{"formula": "Ir2Sb", "sg": "Fm-3m", "xc": "DFT-PBE", "elastic tensor component C44 [GPa]": 50.54, "Poisson's ratio (Voigt–Reuss–Hill average)": 0.373, "polycrystalline longitudinal elastic wave velocity v_l [km s⁻¹]": 4.336, "transverse elastic wave velocity in the polycrystal [km s⁻¹]": 1.948, "θ_D from the mean sound velocity [K]": 246.3}